DFT results

compound, case, theory, remark, result
NaCl-type AlN with 4.17% B and 4.17% Lu substitution on the cation sublattice, "relaxed lattice parameters and positions (zero stress), one Al44B2Lu2N48 SQS, no configurational averaging", r2SCAN+rVV10, not checked against measurements, lattice constant a 4.081 Å
"fluorinated bixbyite In2O3(111), with 10.1 F per nm²", "recoil ejection of O from the surface, PKA: O with 3 O–In bonds to the surface, depth from topmost atom: 1.27 Å, direction: outward normal, cell: 1.78 nm², temperature: 0 K", r2SCAN+rVV10 on r2SCAN geometries, not checked against measurements, frozen-atom removal energy (to take neutral O far away with every atom frozen) 6.57 eV
SiH3N(CH3)2 adsorbed on Si-terminated PtSi(011) (axes b < a < c) precovered with 15.8 Si per nm², 1.58 nm² cell, RPBE//rev-vdW-DF2, the same calculation in rev-vdW-DF2 missed its lab check on clean surfaces; the surface itself rearranges; the search may have missed a lower arrangement of the layer, adsorption energy (negative if bound) 0.09 eV; change in adsorption energy from the clean surface (positive if weaker) 0.40 eV
"TiN(111) slab capped by a complete O plane in place of the next N plane, with one O–H bond per three capping O atoms", "C atom (in C12H35HfN4; bonded to 3 H and N; one of 4 alike) of reacted Hf(NEtMe)4 (turned into C12H35HfN4 (with H3 from the slab, on O)), adsorbed at an areal density of 0.62/nm²", RPBE ΔSCF on r2SCAN+rVV10 geometries, not checked against measurements; an idealized termination; other products may be lower; the hole is probably overscreened in this small cell, "core-level C 1s binding-energy shift (relative to C bonded to 3 H and N in gaseous Hf(NEtMe)4, a mean over 4 such atoms, after adding the adsorbate-free surface's work function) -0.41 eV"
non-crystalline In–Ga–Zn oxide with [In]:[Ga]:[Zn] = 3:1:1, "Zn atom (bonded to 5 O; to 4 O without the defect; 3.76 Å from the defect) at an O vacancy holding one H (charge -1; as H on metal; the missing O was bonded to 2 In and 2 Zn; nearest metals Zn at 1.8 Å, Zn at 1.9 Å, In at 2.1 Å, In at 2.6 Å and Zn at 3.7 Å)", HSE06 on r2SCAN geometries, "such values missed their lab check; a learned potential made the glass; it may ionize in a larger cell; metals trap two of the electrons, and in HSE06 such forms are almost never as stable as charge +1; the sign means little, as η is near 1", quadrupole coupling C_Q of ⁶⁷Zn -17.9 MHz
a-InGaO (In:Ga = 1:1), "O atom (bonded to 3 Ga; 2.64 Å from the defect) at an O vacancy holding one H (charge +1; as H on metal; the missing O was bonded to 1 In and 2 Ga; nearest metals Ga at 1.6 Å, In at 2.1 Å, Ga at 2.1 Å, In at 3.5 Å and Ga at 3.7 Å)", r2SCAN, "not checked against measurements; a learned potential made the glass; without the cell's charged background, about 0.2 eV higher per unit of positive charge; with the core hole its sign may differ", initial-state O 1s binding-energy shift (relative to its element's mean in the defect-free film) 0.41 eV; initial-state O 1s binding-energy shift (relative to the same atom without the defect) 0.46 eV
individual Au adatom on Ta(110) at +1.5% (tensile) in-plane biaxial strain, -, RPBE, the same calculation in r2SCAN+rVV10 missed its lab check on metal adatoms, adsorption energy from the free atom (negative if bound) -3.692 eV
a-InZnO (In:Zn = 1:2), "Zn atom (bonded to 5 O; to 4 O without the defect; 3.01 Å from the defect) at an O vacancy (charge +2; the missing O was bonded to 2 In and 2 Zn; nearest metals Zn at 1.9 Å, In at 1.9 Å, Zn at 2.0 Å, In at 2.5 Å and Zn at 3.0 Å)", HSE06 on r2SCAN geometries, such values missed their lab check; a learned potential made the glass, quadrupole coupling C_Q of ⁶⁷Zn 16.7 MHz